Mo2W3N5 (P-6m2) was studied in HSE06, where its electronic density of states near the Fermi level (within about 0.2 eV) equals 0.468 states/eV per atom.
Within PBEsol, BaCO3 (Ama2, orthorhombic) (on the lattice of SrCO3) (remark: doubtful: a control may not isolate what it is meant to, or may not be quite as described) is found to have a calculated band gap of 4.22 eV.
Within LDA, CaZn2SnSi (calcium zinc tin silicide) (I-4m2, tetragonal) is found to have an average volume per atom of 19.7 Å^3/atom.
ZrPtSSe3 (P3m1) (+2.25% biaxial strain in the (0001) plane, other dimensions held) was studied in r2SCAN+D3(BJ), where its ΔE vs. the undeformed cell equals 12.58 meV per atom and its average of the two in-plane principal stresses (tension taken as positive) equals 3.751 GPa.